Calculations on SrCu₂Ge₂ [I4/mmm] with DFT-r2SCAN yield a mean atomic volume of 18.4 Å3/atom. With r2SCAN+rVV10, we obtain for Rb₂NaTlBr₆ [Fm3̄m] a mean atomic volume of 34.0 Å3/atom.